First-principles data

MnSn<sub>4</sub>Te<sub>4</sub>Se (space group I4) by PBEsol -> total magnetic moment per atom 0.5 μB/atom
Fe7Co2 (space group P-3m1), (0001) surface, 7.3 Å film by PBEsol -> total magnetic moment per atom 2.4 μB/atom
SrMn2F6 (space group P-31m), (10-11) surface, 7.0 Å film by HSE06 -> total magnetic moment per atom 1.1 μB/atom
Fe4CoPd2Cu (space group P4/mmm) by PBEsol -> total magnetic moment per atom 1.6 μB/atom
double perovskite Ca<sub>2</sub>CoTeO<sub>6</sub> by WC -> total magnetic moment per atom 0.3 μB/atom
Sc<sub>3</sub>Ir<sub>2</sub>Co (10-10) (space group P-3m1), 11.6 Å thick by PBEsol -> total magnetic moment per atom 0.0 μB/atom
Mn<sub>2</sub>Ge, (10-10) slab, ~14 Å thick, outermost Mn replaced by Fe by HSEsol -> total magnetic moment per atom 2.2 μB/atom
NbCoNiAl (1 1 0) (space group F-43m), 6.3 Å thick by r2SCAN -> total magnetic moment per atom 0.2 μB/atom